Mo(110), with half a layer of O in threefold hollows (2×1), O atom (bonded to C, and to Mo of the surface) of intact adsorbed tricarbonyl(1,3-cyclohexadiene)ruthenium, coverage 0.89 per nm² by r2SCAN ΔSCF on r2SCAN+rVV10 geometries (remark: its lab check passed, but had no case like this; at best metastable, as a reacted form is lower) → core-level O 1s binding energy (from the Fermi level, calibrated to one measured line) 531.28 eV
α-cristobalite SiO₂(101) surface with 4.9 single silanol groups per nm², band of the rock of CH3 bonded to N (mixed with the antisymmetric deformation of CH3 bonded to N; the highest in wavenumber of 3 such; 2 modes per cell) at the reacting site after the step O-H* + HfCp(NMe2)3 → O-Hf(C5H5)(NMe2)2* + HNMe2, supercell cross-section 1.6 nm² by r2SCAN+rVV10 (remark: such values missed their lab check in r2SCAN+rVV10; the product may have lower forms) → harmonic wavenumber (intensity-weighted mean) 1279 cm-1